{"compound": "diffusion of the pair of substitutional C and a vacancy on N sites along the (10-12) twin boundary in WC-type TaN", "method": "DFT-r2SCAN", "remark": "not checked against measurements", "defect segregation energy with respect to bulk TaN (negative = bound) [eV]": -1.64}